Task: estimate the PBEsol result for MgBe2ZnSeS3 in Cm.
Answer: isotropic aggregate VP 6.156 km s⁻¹, polycrystalline shear wave velocity 3.305 km s⁻¹ and Debye temperature from elastic constants 419.1 K

Q: What does PBEsol give for CaLaAlGaSi2 in C2/m?
A: The isotropic aggregate VP is 5.653 km s⁻¹, the polycrystalline shear wave velocity is 3.458 km s⁻¹ and the Debye temperature from elastic constants is 408.0 K.

Task: estimate the PET-OMAD-S (machine-learned potential) result for A15 Ta3Au.
Answer: isotropic aggregate VP 4.013 km s⁻¹, polycrystalline shear wave velocity 1.957 km s⁻¹ and Debye temperature from elastic constants 253.0 K

Q: What does PBEsol give for Mn2FeGa in P4/mmm?
A: The isotropic aggregate VP is 5.916 km s⁻¹, the polycrystalline shear wave velocity is 3.089 km s⁻¹ and the Debye temperature from elastic constants is 454.7 K.

Task: estimate the PBEsol result for Ti6Ru2Zn3Cd in I4mm.
Answer: isotropic aggregate VP 5.706 km s⁻¹, polycrystalline shear wave velocity 3.031 km s⁻¹ and Debye temperature from elastic constants 407.2 K

Q: What does PBEsol give for BaSrAg4Ge2Si2 in Amm2?
A: The isotropic aggregate VP is 4.359 km s⁻¹, the polycrystalline shear wave velocity is 2.439 km s⁻¹ and the Debye temperature from elastic constants is 293.7 K.

Task: estimate the SevenNet-0 (machine-learned potential) result for CuGaAl in F-43m.
Answer: isotropic aggregate VP 4.646 km s⁻¹, polycrystalline shear wave velocity 1.933 km s⁻¹ and Debye temperature from elastic constants 258.3 K

Task: estimate the PET-MAD-S 1.6 (machine-learned potential) result for LiZrRhGe in F-43m.
Answer: isotropic aggregate VP 4.950 km s⁻¹, polycrystalline shear wave velocity 2.323 km s⁻¹ and Debye temperature from elastic constants 313.8 K

Task: estimate the PET-MAD-S 1.6 (machine-learned potential) result for ScTiMo4 in F-43m.
Answer: isotropic aggregate VP 5.920 km s⁻¹, polycrystalline shear wave velocity 3.149 km s⁻¹ and Debye temperature from elastic constants 404.0 K

Q: What does r²SCAN give for Eu4PtPd in C2/m?
A: The isotropic aggregate VP is 1.984 km s⁻¹, the polycrystalline shear wave velocity is 1.037 km s⁻¹ and the Debye temperature from elastic constants is 105.9 K.

Task: estimate the PBEsol result for Ta5NbN6 in P-62m.
Answer: isotropic aggregate VP 6.784 km s⁻¹, polycrystalline shear wave velocity 3.963 km s⁻¹ and Debye temperature from elastic constants 598.7 K

Task: estimate the PET-OMAD-S (machine-learned potential) result for Al4SbBi3 in P-43m.
Answer: isotropic aggregate VP 3.537 km s⁻¹, polycrystalline shear wave velocity 2.061 km s⁻¹ and Debye temperature from elastic constants 216.0 K

Q: What does PBEsol give for MgHgS2 in Pmc21?
A: The isotropic aggregate VP is 3.992 km s⁻¹, the polycrystalline shear wave velocity is 1.804 km s⁻¹ and the Debye temperature from elastic constants is 210.4 K.

Q: What does MACE-MPA-0 (machine-learned potential) give for Co7Ge in Fm-3m?
A: The isotropic aggregate VP is 5.896 km s⁻¹, the polycrystalline shear wave velocity is 3.087 km s⁻¹ and the Debye temperature from elastic constants is 460.3 K.

Task: estimate the HSE06 result for Ta5Nb3Pt4 in I4mm.
Answer: isotropic aggregate VP 4.515 km s⁻¹, polycrystalline shear wave velocity 2.162 km s⁻¹ and Debye temperature from elastic constants 281.1 K

Q: What does PET-MAD-S 1.6+D3(BJ) (machine-learned potential) give for LiHfIrSn in F-43m?
A: The isotropic aggregate VP is 4.210 km s⁻¹, the polycrystalline shear wave velocity is 2.199 km s⁻¹ and the Debye temperature from elastic constants is 288.2 K.

Q: What does PET-OMat-S (machine-learned potential) give for ZrNiCuZn in F-43m?
A: The isotropic aggregate VP is 4.604 km s⁻¹, the polycrystalline shear wave velocity is 1.819 km s⁻¹ and the Debye temperature from elastic constants is 251.1 K.

Q: What does PBEsol give for ordered Sn0.375Ge0.25Si0.375 in Cm?
A: The isotropic aggregate VP is 4.877 km s⁻¹, the polycrystalline shear wave velocity is 2.822 km s⁻¹ and the Debye temperature from elastic constants is 315.4 K.

Q: What does MACE-MPA-0 (machine-learned potential) give for GaAlBSbP2 in C2?
A: The isotropic aggregate VP is 5.369 km s⁻¹, the polycrystalline shear wave velocity is 2.777 km s⁻¹ and the Debye temperature from elastic constants is 341.3 K.

Q: What does MACE-MPA-0 (machine-learned potential) give for Cd2Y in Fd-3m?
A: The isotropic aggregate VP is 3.279 km s⁻¹, the polycrystalline shear wave velocity is 1.913 km s⁻¹ and the Debye temperature from elastic constants is 216.2 K.

As measured, Cu (Fm-3m) has a longitudinal speed of sound of 4700 m/s, or 4.7 km/s (typical value), a transverse speed of sound of 2.3 km/s (rolled) and a Debye temperature of 344 K (fcc, 0 K, from elastic constants).
Task: estimate the PET-OMAD-S (machine-learned potential) result for copper (Cu) in Fm-3m.
Answer: isotropic aggregate VP 4.869 km s⁻¹, polycrystalline shear wave velocity 2.354 km s⁻¹ and Debye temperature from elastic constants 350.8 K

Q: What does PBEsol give for ordered Si0.25Ge0.75C in P-43m?
A: The isotropic aggregate VP is 8.758 km s⁻¹, the polycrystalline shear wave velocity is 5.478 km s⁻¹ and the Debye temperature from elastic constants is 796.4 K.

Q: What does PBEsol give for NbZn in P21/m?
A: The isotropic aggregate VP is 5.202 km s⁻¹, the polycrystalline shear wave velocity is 2.564 km s⁻¹ and the Debye temperature from elastic constants is 343.1 K.

Q: What does PBEsol give for GaAl4PAs4 in Imm2?
A: The isotropic aggregate VP is 5.853 km s⁻¹, the polycrystalline shear wave velocity is 3.312 km s⁻¹ and the Debye temperature from elastic constants is 389.7 K.

Q: What does PBEsol give for FeNi5 in Cmmm?
A: The isotropic aggregate VP is 6.378 km s⁻¹, the polycrystalline shear wave velocity is 3.465 km s⁻¹ and the Debye temperature from elastic constants is 525.3 K.

Task: estimate the PET-OMat-S (machine-learned potential) result for PtCo3 in Pm-3m.
Answer: isotropic aggregate VP 4.457 km s⁻¹, polycrystalline shear wave velocity 2.814 km s⁻¹ and Debye temperature from elastic constants 400.8 K

Q: What does PBEsol give for BaSrNi2O6 in Fm-3m (remark: doubtful)?
A: The isotropic aggregate VP is 6.096 km s⁻¹, the polycrystalline shear wave velocity is 3.136 km s⁻¹ and the Debye temperature from elastic constants is 467.0 K.

Q: What does PET-OMat-S (machine-learned potential) give for Pd7Al in Fm-3m?
A: The isotropic aggregate VP is 4.523 km s⁻¹, the polycrystalline shear wave velocity is 1.981 km s⁻¹ and the Debye temperature from elastic constants is 269.6 K.

Q: What does PBEsol give for Cu2B2STeSe2 in C2?
A: The isotropic aggregate VP is 5.442 km s⁻¹, the polycrystalline shear wave velocity is 3.026 km s⁻¹ and the Debye temperature from elastic constants is 391.4 K.

Q: What does PET-MAD-S 1.6 (machine-learned potential) give for FrCsAgAlCl6 in F-43m?
A: The isotropic aggregate VP is 3.478 km s⁻¹, the polycrystalline shear wave velocity is 1.907 km s⁻¹ and the Debye temperature from elastic constants is 210.9 K.

Task: estimate the PBEsol result for Y6Zn2AlIn3 in I4mm.
Answer: isotropic aggregate VP 4.397 km s⁻¹, polycrystalline shear wave velocity 2.480 km s⁻¹ and Debye temperature from elastic constants 285.5 K

Q: What does PBEsol give for InAl2GaP2Bi2 in Amm2?
A: The isotropic aggregate VP is 4.026 km s⁻¹, the polycrystalline shear wave velocity is 2.164 km s⁻¹ and the Debye temperature from elastic constants is 240.2 K.